Q: What does r²SCAN+rVV10 give for TaTl₃Te₄ (I-43m, cubic)?
A: The crystal density is 7.61 g/cm3, the energy above the convex hull of competing phases is 14 meV atom⁻¹ and the atomization energy per atom is 3.53 eV/atom.

Q: What does r²SCAN give for Mn3SnH (Pm-3m) (element: H)?
A: The hull distance of the fully H-depleted structure is -18 meV atom⁻¹.

Task: estimate the r²SCAN result for FeCuSeS (I-4m2, tetragonal).
Answer: atomic volume 20.3 Å³/atom

As measured, OsSbSe (P21/c) has a density of 10.89 g/cm³ (arsenopyrite type, 298 K, X-ray density).
Q: What does r²SCAN give for OsSbSe (P2₁/c, monoclinic)?
A: The crystal density is 10.74 g/cm3, the energy above the convex hull of competing phases is -71 meV atom⁻¹ and the atomization energy per atom is 4.64 eV/atom.